Computed values

| Compound | Case | Functional | Remark | Oxygen-17 quadrupolar coupling C_Q [MHz] |
|---|---|---|---|---|
| amorphous In-Ga-Zn oxide (In:Ga:Zn = 2:1:1) | O atom (bonded to 2 In, 1 Ga and 1 Zn; 3.58 Å from the defect) at interstitial H (charge +1; as a hydroxyl; nearest metals In at 2.6 Å, In at 2.8 Å, In at 2.8 Å, In at 3.0 Å and Ga at 3.1 Å) | LAK on r²SCAN geometries | such values missed their lab check; a learned potential made the glass | 4.59 |
| amorphous InGaZnO<sub>4</sub> with a low mass density of 4.75 g cm⁻³ | O atom (bonded to 2 In, 1 Ga and 1 Zn; 3.10 Å from the defect) at an O vacancy (charge 0; the missing O was bonded to 2 In and 1 Zn; nearest metals Zn at 1.6 Å, In at 1.9 Å, In at 2.5 Å, Ga at 3.0 Å and Ga at 3.5 Å) | HSE06 on r²SCAN geometries | such values missed their lab check; a learned potential made the glass | -2.48 |